Na2ZnSi2O6 (Fdd2)
functional: r2SCAN
NLO coefficient d_powder: 0.13 pm/V
d_max for E(2ω) ∥ E(ω): 0.19 pm/V
Miller's ratio: 0.037 pm/V

fergusonite lutetium tantalate (C2/c), Ta interstitial (Ta(i)), in the growth that favours it most
functional: r2SCAN with HSE06 band edges
defect formation energy of the +1 charge state for EF at the valence band edge: 0.66 eV

orthorhombic lanthanum tantalate, Zr dopant on a La site (Zr(La)), in the growth that favours it most
functional: r2SCAN with HSE06 band edges
remark: The perfect crystal gains by a distortion that a defect or a carrier set off in another calculation, so it is probably unstable at 0 K, and these numbers are for the undistorted form
midgap formation energy: -1.08 eV

TiRh4Ir intermetallic (Cmmm)
functional: r2SCAN
Ir quadrupolar coupling magnitude: 212 MHz
highest ν_NQR(Ir): 109 MHz

RbPbPS4 (P212121), at 300 K
functional: r2SCAN+rVV10
cutoff frequency for 50% of the phonon heat transport in 100 nm grains: 24 cm⁻¹
cutoff frequency for 90% of the phonon heat transport in 100 nm grains: 215 cm⁻¹

ZrRhIrPt intermetallic (Pmmm), 193Ir Mössbauer effect
functional: r2SCAN
electric quadrupole splitting at the iridium nucleus: -1.16 mm/s
Ir-site Vzz: -7.52 ×10²¹ V/m²
Ir-site field-gradient asymmetry parameter: 0.03

R-3 CaSnO3(01-12) on R-3 Ba2BiSbO6(0001)
functional: r2SCAN+rVV10 with HSE06 band edges
remark: this method missed its lab check
conduction band offset Ec(CaSnO3) − Ec(Ba2BiSbO6): 0.34 eV

Nb6Mn5Fe intermetallic (Immm)
functional: r2SCAN
energy above hull (E_hull): 82 meV/atom

HfPdAu (I4mm), 197Au Mössbauer spectrum
functional: r2SCAN
electric quadrupole splitting at the gold nucleus: -1.97 mm/s
Au-site Vzz: -18.6 ×10²¹ V/m²
Au-site field-gradient asymmetry parameter: 0.00

Rh(111) on BaO-ended BaTiO3(001) (cubic perovskite structure)
functional: r2SCAN+rVV10
interfacial spacing d: 2.97 angstrom

RbCr(SO4)2 (P-3), at 300 K
functional: r2SCAN+U
four-phonon percentage of the total scattering rate of heat-carrying phonons: 15
100 × κC/(κP + κC): 9

C2H6KN4O4P (Fdd2)
functional: r2SCAN+rVV10
single-axis rms displacement u_rms (K, 298 K): 0.149 angstrom
single-axis rms displacement u_rms (C, 298 K): 0.116 angstrom
single-axis rms displacement u_rms (P, 298 K): 0.111 angstrom
single-axis rms displacement u_rms (O, 298 K): 0.138 angstrom
single-axis rms displacement u_rms (N, 298 K): 0.136 angstrom
single-axis rms displacement u_rms (H, 298 K): 0.178 angstrom